First-principles data

dimanganese nitride (P4/nmm, No. 129); DFT (r2SCAN); energy above competing phases -2 meV/atom; states at Fermi level 0.30 per eV per atom
FeBe3 (Pm-3m); DFT (r2SCAN); energy above competing phases 12 meV/atom; states at Fermi level 0.19 per eV per atom
Ca2Sc3Ge2Si2 (P21/c); DFT-PBE; energy above competing phases 36 meV/atom; cohesive energy 4.37 eV/atom; states at Fermi level 0.67 per eV per atom
TlPbLaSe6 (I4cm); DFT (r2SCAN); energy above competing phases 32 meV/atom